First-principles data

triclinic Ba₂PN₃ (P-1) was studied in r2SCAN shifted to the HSE06 gap, where its refractive index extrapolated to infinite wavelength equals 2.22, its ion-clamped dielectric constant equals 4.92, its refractive index at 589 nm equals 2.32, its long-wavelength Δn equals 0.178, its Δn at 589 nm equals 0.234 and its Abbe number (νd) equals 15.